## orthorhombic NbNiV2Si4 (space group Pmm2)
PBEsol results
D(E) averaged from about 0.2 eV below to about 0.2 eV above EF: 0.479 states/eV per atom

## TaNb3C3 (space group R3m)
r2SCAN results
D(E) averaged from about 0.2 eV below to about 0.2 eV above EF: 0.280 states/eV per atom